We ran r2SCAN on InMgSr (#129) and found that its interband imaginary permittivity ε″ at 0.5 eV is 25, its interband imaginary permittivity ε″ at 0.75 eV is 19, its interband imaginary permittivity ε″ at 1 eV is 13, its interband imaginary permittivity ε″ at 1.25 eV is 12, its interband imaginary permittivity ε″ at 1.5 eV is 21 and its interband imaginary permittivity ε″ at 2 eV is 21.
We ran r2SCAN on IrNi₆V₂ (#12) and found that its interband imaginary permittivity ε″ at 0.5 eV is 90, its interband imaginary permittivity ε″ at 0.75 eV is 73, its interband imaginary permittivity ε″ at 1 eV is 55, its interband imaginary permittivity ε″ at 1.25 eV is 54, its interband imaginary permittivity ε″ at 1.5 eV is 58 and its interband imaginary permittivity ε″ at 2 eV is 44.
We ran r2SCAN on Cu₂InRuY₄ (#166) and found that its interband imaginary permittivity ε″ at 3 eV is 13 and its interband imaginary permittivity ε″ at 5 eV is 7.8.
We ran r2SCAN+rVV10 on BaPd₂Sb₂ (#139) and found that its interband imaginary permittivity ε″ at 3 eV is 6.3 and its interband imaginary permittivity ε″ at 5 eV is 7.0.
We ran r2SCAN on Ga₄RhSc (#63) and found that its interband imaginary permittivity ε″ at 0.5 eV is 50, its interband imaginary permittivity ε″ at 0.75 eV is 50, its interband imaginary permittivity ε″ at 1 eV is 40, its interband imaginary permittivity ε″ at 1.25 eV is 31, its interband imaginary permittivity ε″ at 1.5 eV is 31 and its interband imaginary permittivity ε″ at 2 eV is 27.
When AlBaPdSi₂ (#119) is calculated with r2SCAN, the interband imaginary permittivity ε″ at 0.5 eV is 7.7, the interband imaginary permittivity ε″ at 0.75 eV is 19, the interband imaginary permittivity ε″ at 1 eV is 23, the interband imaginary permittivity ε″ at 1.25 eV is 14, the interband imaginary permittivity ε″ at 1.5 eV is 19 and the interband imaginary permittivity ε″ at 2 eV is 17.
We ran r2SCAN on AgOTiZr₂ (#123) and found that its interband imaginary permittivity ε″ at 3 eV is 12 and its interband imaginary permittivity ε″ at 5 eV is 6.1.
When MgPd3As (C2/m) is calculated with r2SCAN, the interband imaginary permittivity ε″ at 3 eV is 11 and the interband imaginary permittivity ε″ at 5 eV is 5.8.
We ran r2SCAN on Nb₅Te₄ (#87) and found that its interband imaginary permittivity ε″ at 0.5 eV is 71, its interband imaginary permittivity ε″ at 0.75 eV is 47, its interband imaginary permittivity ε″ at 1 eV is 32, its interband imaginary permittivity ε″ at 1.25 eV is 22, its interband imaginary permittivity ε″ at 1.5 eV is 18 and its interband imaginary permittivity ε″ at 2 eV is 18.
We ran r2SCAN on Bi₂CaPd₃ (#12) and found that its interband imaginary permittivity ε″ at 3 eV is 11 and its interband imaginary permittivity ε″ at 5 eV is 6.8.
We ran r2SCAN on Zr4AgZn (P4/mmm) and found that its interband imaginary permittivity ε″ at 0.5 eV is 57, its interband imaginary permittivity ε″ at 0.75 eV is 40, its interband imaginary permittivity ε″ at 1 eV is 31, its interband imaginary permittivity ε″ at 1.25 eV is 30, its interband imaginary permittivity ε″ at 1.5 eV is 32 and its interband imaginary permittivity ε″ at 2 eV is 22.
We ran r2SCAN on CrNb₂V₃ (#166) and found that its interband imaginary permittivity ε″ at 3 eV is 19 and its interband imaginary permittivity ε″ at 5 eV is 13.
We ran r2SCAN on Ga₄Pd₃RhSr₂ (#115) and found that its interband imaginary permittivity ε″ at 3 eV is 6.1 and its interband imaginary permittivity ε″ at 5 eV is 4.5.
We ran r2SCAN on CuHfMo (#129) and found that its interband imaginary permittivity ε″ at 0.5 eV is 26, its interband imaginary permittivity ε″ at 0.75 eV is 20, its interband imaginary permittivity ε″ at 1 eV is 23, its interband imaginary permittivity ε″ at 1.25 eV is 25, its interband imaginary permittivity ε″ at 1.5 eV is 24 and its interband imaginary permittivity ε″ at 2 eV is 25.
We ran r2SCAN on YNiAl4 (Pmma) and found that its interband imaginary permittivity ε″ at 3 eV is 19 and its interband imaginary permittivity ε″ at 5 eV is 7.8.
When Pd4Pt3In (C2/m) is calculated with r2SCAN, the interband imaginary permittivity ε″ at 0.5 eV is 143, the interband imaginary permittivity ε″ at 0.75 eV is 73, the interband imaginary permittivity ε″ at 1 eV is 48, the interband imaginary permittivity ε″ at 1.25 eV is 37, the interband imaginary permittivity ε″ at 1.5 eV is 30 and the interband imaginary permittivity ε″ at 2 eV is 20.